First-principles data

Task: estimate the r2SCAN meta-GGA result for fluorine substituting for oxygen in amorphous indium zinc oxide with In:Zn = 2:1 (O site with bond lengths of 1.89, 1.98 Å (O–Zn) and 2.15, 2.18 Å (O–In) before defect formation, εF at the CBM, μ = ½E(F2) and ½E(O2)) (remark: a learned potential made the glass; not checked against measurements; one site in one model; includes a lasting rearrangement of the glass).
Answer: E_form, charge state +1 -1.90 eV

Task: estimate the r2SCAN+rVV10//rev-vdW-DF2 result for CH3N(CH3)CH2CHNCH2 adsorbed on Al-terminated NiAl(100) (remark: the same calculation in rev-vdW-DF2 missed its lab check).
Answer: formation energy taking CH4(g), NH3(g) and H2(g) as reference states 3.67 eV

Task: estimate the RPBE//rev-vdW-DF2 result for SiH2I adsorbed on Si-terminated NbSi2(10-12) precovered with 7.8 CH3O per nm² (1.53 nm² cell) (remark: the same calculation in rev-vdW-DF2 missed its lab check on clean surfaces; the surface itself rearranges; the layer rearranges into a higher form than its reference, and a lower one may exist; an adsorbed state may be short-lived).
Answer: formation energy taking SiH4(g), HI(g) and H2(g) as reference states 1.04 eV

Task: estimate the optB88-vdW//rev-vdW-DF2 result for CH3CH2CH2CH adsorbed on Co/Si-terminated CoSi2(110) (remark: the same calculation in rev-vdW-DF2 missed its lab check).
Answer: formation energy referenced to gas-phase CH4 and H2 2.00 eV

Q: What does rev-vdW-DF2 give for adsorbed H atom on the Si-terminated (011) surface of PtSi (cell axes b < a < c) carrying 7.6 preadsorbed F per nm² (slab cell with a surface area of 1.58 nm²) (remark: this method missed its lab check on clean surfaces; the surface itself rearranges; the layer rearranges into a lower form than its reference; an adsorbed state may be short-lived; the layer has a lower arrangement that the search missed; may include a further rebuilding of the surface)?
A: The reaction energy of formation from gaseous H2 is -0.02 eV and the coverage-induced change in adsorption energy from the clean surface (positive if weaker) is 0.63 eV.

Task: estimate the optB88-vdW//rev-vdW-DF2 result for Ir(100) with adsorbed cyclo-CH2CH2CHCHCH2CHCHCH (remark: the same calculation in rev-vdW-DF2 missed its lab check).
Answer: formation energy referenced to gas-phase CH4 and H2 5.36 eV

Q: What does r2SCAN meta-GGA give for a near-interface Si vacancy in SiO2/Si(111) (4.7 Å past interface 2 into silicon, position bonded to 4 Si, electron chemical potential at the Si VBM, atomic chemical potential from Si) (remark: one site in one model; a nearby site is lower; a lower state of another sort isn't counted; includes a wider rearrangement of the stack; its rebonding leaves an atom further out short of a bond; not converged with the cell's size; not checked against measurements)?
A: The E_form(q = +2) is 4.22 eV.

Task: estimate the RPBE//rev-vdW-DF2 result for SiH2Cl adsorbed on Si-terminated IrSi(011) (axes b < a < c) carrying 5.1 preadsorbed F per nm² (slab cell with a surface area of 1.57 nm²) (remark: the same calculation in rev-vdW-DF2 missed its lab check on clean surfaces).
Answer: formation energy taking SiH4(g), HCl(g) and H2(g) as reference states -0.96 eV and coverage-induced change in adsorption energy from the clean surface (positive if weaker) 0.69 eV

Task: estimate the HISS result for a V_Si defect in the near-interface region of SiO2-on-Si0.75Ge0.25(110) with Si0.75Ge0.25 pseudomorphically strained to Si (8.7 Å into the Si0.75Ge0.25 from interface 1, at a site bonded to 4 Si, Fermi level at the VBM of Si0.75Ge0.25, against Si) (remark: one site in one model; a nearby site is lower; a lower state of another sort isn't counted; not checked against measurements).
Answer: E_form(q = +2) 4.75 eV, E_form(q = 0) 4.55 eV, E_form(q = -1) 5.26 eV and E_form(q = -2) 6.17 eV

Task: estimate the RPBE//rev-vdW-DF2 result for Rh(C2H4)Cp adsorbed on Rh(100) (remark: the same calculation in rev-vdW-DF2 missed its lab check; a bond is so stretched that an adsorbate may be little more than its pieces; a pose with a barely broken bond is lower; some starts fell apart, so it may be short-lived).
Answer: E_form (ref. Rh(s), CH4(g), H2(g)) 7.93 eV

Q: What does r2SCAN+rVV10//rev-vdW-DF2 give for the SiH2Cl adsorbate on a tetragonal WSi2(112) slab with Si termination and a pre-existing Br adlayer of 6.4 atoms nm⁻² (slab cell with a surface area of 1.24 nm²) (remark: the same calculation in rev-vdW-DF2 missed its lab check on clean surfaces; the surface itself rearranges; the layer rearranges into a higher form than its reference, and a lower one may exist; the layer has a lower arrangement that the search missed)?
A: The formation energy taking SiH4(g), HCl(g) and H2(g) as reference states is -1.05 eV and the coverage-induced change in adsorption energy from the clean surface (positive if weaker) is 0.75 eV.

Q: What does HSE06 hybrid DFT give for an O vacancy near the interface of HfO2 on Ga-terminated GaAs(001) (2.3 Å into the amorphous HfO2 from interface 2, the lower cation-terminated (001) face of GaAs against HfO2, at a site bonded to 3 Hf, Fermi level at the VBM of GaAs, against O2 molecules) (remark: one site in one model; the defect moves or rebonds away from this site; a charge may be bound only by the small cell; not checked against measurements)?
A: The E_form(q = +1) is 4.47 eV.

Task: estimate the optB88-vdW//rev-vdW-DF2 result for atomic Si adsorbed on Ni/Si-terminated NiSi(111) precovered with 2.6 Si per nm² (slab cell with a surface area of 1.16 nm²) (remark: the same calculation in rev-vdW-DF2 missed its lab check on clean surfaces).
Answer: formation energy referenced to gas-phase SiH4 and H2 0.21 eV and coverage-induced change in adsorption energy from the clean surface (positive if weaker) 0.73 eV

Task: estimate the RPBE//rev-vdW-DF2 result for AlH(hfac) adsorbed on Al/Cu-terminated η2-CuAl(001) (axes b < c < a) (hfac: hexafluoroacetylacetonate) (remark: the same calculation in rev-vdW-DF2 missed its lab check; some starts fell apart, so it may be short-lived).
Answer: reaction energy of formation from solid aluminum and the gases H2O, CH4, HF and H2 9.06 eV

Task: estimate the r2SCAN+rVV10//rev-vdW-DF2 result for dmap adsorbed on Ni-terminated δ-Ni2Si(100) (axes b < a < c) precovered with 15.3 Si per nm² (1.05 nm² cell, dmap: 1-dimethylamino-2-propoxide) (remark: the same calculation in rev-vdW-DF2 missed its lab check on clean surfaces).
Answer: formation energy w.r.t. CH4(g) + H2O(g) + NH3(g) + H2(g) 3.03 eV and coverage-induced change in adsorption energy from the clean surface (positive if weaker) 0.14 eV

Task: estimate the rev-vdW-DF2 result for SiHF2 adsorbed on Si-terminated HfSi(210) (axes b < c < a) (remark: this method missed its lab check).
Answer: formation energy taking HF(g), SiH4(g) and H2(g) as reference states -3.31 eV

Task: estimate the HSE06 hybrid DFT result for interstitial H near the SiO2/GaN(1-100) interface (0.9 Å into the amorphous SiO2 from interface 2, bonded to 1 O at charge +1, bonded to 1 Si at charge -1, Fermi level at the VBM of GaN, against H2 molecules) (remark: one site in one model; its depth differs with its charge; not checked against measurements).
Answer: E_form(q = -1) 3.76 eV

Q: What does r2SCAN meta-GGA give for In on Hf's site near the interface of amorphous HfO2 on amorphous In2O3 (2.2 Å into the amorphous HfO2 from interface 1, at a site bonded to 6 O, Fermi level at the VBM of amorphous In2O3, against tetragonal In and hcp Hf) (remark: one site in one model; not checked against measurements)?
A: The E_form(q = +1) is 6.41 eV, the E_form(q = 0) is 7.19 eV and the E_form(q = -1) is 7.58 eV.

Q: What does rev-vdW-DF2 give for Al(C2H5)I adsorbed on θ-CuAl2(101) (Al/Cu-terminated) (remark: this method missed its lab check)?
A: The energy of formation from Al(s), CH4(g), HI(g) and H2(g) is -0.71 eV.

Q: What does HSE06+D3(BJ) give for interstitial H near the interface of amorphous HfO2 on monolayer WSe2 (0.4 Å into the monolayer WSe2 from interface 2, bonded to 1 O at charge +1, bonded to 2 Hf at charge -1, Fermi level at the VBM of monolayer WSe2, against H2 molecules) (remark: one site in one model; its depth differs with its charge; not checked against measurements)?
A: The E_form(q = -1) is 2.08 eV.

Task: estimate the RPBE//rev-vdW-DF2 result for CH3O adsorbed on C6H6-precovered Mo(321) with 1.2 C6H6 per nm² (slab cell with a surface area of 1.67 nm²) (remark: the same calculation in rev-vdW-DF2 missed its lab check on clean surfaces).
Answer: formation energy taking CH4(g), H2O(g) and H2(g) as reference states -0.10 eV

Task: estimate the HISS result for interstitial O near the interface of SiO2 on 4H-SiC(11-20) (1.4 Å into the 4H-SiC from interface 1, bonded to 2 Si at charge +2, bonded to 3 Si at charge -2, Fermi level at the VBM of 4H-SiC, against O2 molecules) (remark: one site in one model; includes a wider rearrangement of the stack; the defect moves or rebonds away from this site; not checked against measurements).
Answer: E_form(q = 0) -1.22 eV, E_form(q = -1) 2.93 eV and E_form(q = -2) 6.71 eV

Q: What does HISS give for O interstitial near the interface of SiO2 and Si0.5Ge0.5(001) strained to Si (0.9 Å into the Si0.5Ge0.5 from interface 2, bonded to 2 Si at charge 0, bonded to 2 Si at charge -2, Fermi level at the VBM of Si0.5Ge0.5, against O2 molecules) (remark: one site in one model; its depth differs with its charge; not checked against measurements)?
A: The E_form(q = -2) is 1.33 eV.

Q: What does HSE06 hybrid DFT give for interstitial In near the interface of amorphous Al2O3 on amorphous InGaZn4O7 (1.6 Å into the amorphous InGaZn4O7 from interface 2, bonded to 5 O at charge +3, bonded to 4 O + 1 Zn at charge +1, Fermi level at the VBM of amorphous InGaZn4O7, against tetragonal In) (remark: one site in one model; includes a wider rearrangement of the stack; the defect moves or rebonds away from this site; not converged with the cell's size; its depth differs with its charge; a hybrid's energy for a metal is a doubtful reference; not checked against measurements)?
A: The E_form(q = +3) is -6.36 eV.

Q: What does HSE06 (relaxed in HSE06) give for one excess H2O in molecular or dissociated (2 OH) form in a-InGaZnO (In/Ga/Zn = 2/1/2) (at a site beside a void where it rests at charge 0 as two hydroxyls, with O bonded to Ga at 1.85 Å, Zn at 1.97 Å, and O bonded to Zn at 2.01 Å, In at 2.13 Å, Fermi level at the conduction band minimum, against water vapour) (remark: a learned potential made the glass; not checked against measurements, and a related check on crystals missed; without dispersion; one site in one model)?
A: The E_form, charge state 0 is -0.80 eV.

Task: estimate the HSE06 hybrid DFT result for an Al vacancy near the interface of Al0.25Ga0.75N strained in-plane to the GaN(0001) lattice (1.6 Å into the Al0.25Ga0.75N from interface 1, the Ga face, (0001), of GaN against Al0.25Ga0.75N, at a site bonded to 4 N, Fermi level at the VBM of GaN, against fcc Al) (remark: one site in one model; a hybrid's energy for a metal is a doubtful reference; not checked against measurements).
Answer: E_form(q = 0) 9.70 eV, E_form(q = -1) 11.13 eV, E_form(q = -2) 12.92 eV and E_form(q = -3) 15.04 eV

Task: estimate the RPBE//rev-vdW-DF2 result for Ta(CH3)3Cl on Al-terminated Al3Ta(110) with a preadsorbed C2H5 density of 2.9 × 10¹⁴ cm⁻² (slab cell with a surface area of 1.4 nm²) (remark: the same calculation in rev-vdW-DF2 missed its lab check on clean surfaces).
Answer: energy of formation from Ta(s), CH4(g), HCl(g) and H2(g) 2.28 eV and coverage-induced change in adsorption energy from the clean surface (positive if weaker) 0.73 eV

Q: What does r2SCAN meta-GGA give for Cl interstitial near the amorphous Al2O3/amorphous InGaZnO4 interface (0.9 Å into the amorphous InGaZnO4 from interface 1, bonded to 1 Ga + 1 Zn at charge +1, bonded to 1 Ga + 1 Zn at charge -1, Fermi level at the VBM of amorphous InGaZnO4, against Cl2 molecules) (remark: one site in one model; includes a wider rearrangement of the stack; the defect moves or rebonds away from this site; not checked against measurements)?
A: The E_form(q = +1) is 0.01 eV and the E_form(q = 0) is 0.55 eV.

Q: What does optB88-vdW//rev-vdW-DF2 give for SiH2CH3 adsorbed on Co/Si-terminated CoSi(100) precovered with 2.6 acac per nm² (1.56 nm² cell, acac: acetylacetonate) (remark: the same calculation in rev-vdW-DF2 missed its lab check on clean surfaces)?
A: The formation energy taking CH4(g), SiH4(g) and H2(g) as reference states is 0.19 eV.

Q: What does HISS give for Zn replacing Hf near the interface of an amorphous HfO2 layer on amorphous InGaZnO4 (a-HfO2 side of interface 2, 2.6 Å in, bonded to 6 O, EF = E_VBM of amorphous InGaZnO4, against elemental hcp Zn and hcp Hf) (remark: one site in one model; includes a wider rearrangement of the stack; a hybrid's energy for a metal is a doubtful reference; not checked against measurements)?
A: The E_form(q = 0) is 9.33 eV.

Task: estimate the optB88-vdW//rev-vdW-DF2 result for SiCl3 adsorbed on Si-terminated Mo3Si(110) precovered with 11.8 N per nm² (slab cell with a surface area of 1.35 nm²) (remark: the same calculation in rev-vdW-DF2 missed its lab check on clean surfaces; the surface itself rearranges; the layer rearranges into a lower form than its reference; may include a further rebuilding of the surface).
Answer: formation energy taking HCl(g), SiH4(g) and H2(g) as reference states -3.46 eV and coverage-induced change in adsorption energy from the clean surface (positive if weaker) 0.37 eV

Q: What does r2SCAN meta-GGA give for interstitial O near the interface of Hf0.5Zr0.5O2/SiO2 on Si(001) (1.5 Å into the amorphous SiO2 from interface 2, the first interface of SiO2 with Hf0.5Zr0.5O2, bonded to 1 O + 1 Si at charge 0, bonded to 2 Si at charge -2, Fermi level at the VBM of Si, against O2 molecules) (remark: one site in one model; the defect moves or rebonds away from this site; its depth differs with its charge; not checked against measurements)?
A: The E_form(q = -1) is 0.62 eV.